Simulation summary

PBEsol predicts that tetragonal CdYSn2 (P4/mmm, tetragonal) (remark: without LO-TO splitting) has a highest Γ-point phonon frequency of 174 cm-1.
r2SCAN gives rhombohedral LaYBi2 (R-3m, rhombohedral) (under biaxial strain of -1% in the (10-10) plane) (remark: without LO-TO splitting) a highest Γ-point phonon frequency of 161 cm-1.
SevenNet-0+D3(BJ) (machine-learned potential) gives rhombohedral Zn2SnGeO6 (R3, rhombohedral) (remark: without LO-TO splitting) a highest Γ-point phonon frequency of 622 cm-1.
r2SCAN gives hexagonal In2As (P63/mmc, hexagonal) (remark: without LO-TO splitting) a highest Γ-point phonon frequency of 122 cm-1.
LDA gives tetragonal PtPd2In (P4/mmm, tetragonal) (remark: without LO-TO splitting) a highest Γ-point phonon frequency of 207 cm-1.
PBEsol predicts that RhPtZnCd (Pmmm) (remark: without LO-TO splitting) has a highest Γ-point phonon frequency of 243 cm-1.
rVV10 predicts that monoclinic CoAsO4 (C2/m, monoclinic) (under biaxial strain of -2.4% in the (100) plane) (remark: without LO-TO splitting) has a highest Γ-point phonon frequency of 660 cm-1.
PBEsol predicts that cubic Mg2AlNbO6 (Fm-3m, cubic) (remark: without LO-TO splitting) has a highest Γ-point phonon frequency of 944 cm-1.
r2SCAN+D3(BJ) predicts that tetragonal CsLiOsO4 (I-4, tetragonal) (remark: without LO-TO splitting) has a highest Γ-point phonon frequency of 899 cm-1.
rVV10 gives monoclinic ZnN6 (P21/c, monoclinic) (under uniaxial strain of +1.5% in the [010] direction) (remark: without LO-TO splitting) a highest Γ-point phonon frequency of 2175 cm-1.
r2SCAN gives rhombohedral ordered MgS0.2Te0.8 (R3m, rhombohedral) (remark: without LO-TO splitting) a highest Γ-point phonon frequency of 367 cm-1.
MACE-MPA-0 (machine-learned potential) predicts that monoclinic Sr2Bi2O2S3 (C2/m, monoclinic) (remark: without LO-TO splitting) has a highest Γ-point phonon frequency of 577 cm-1.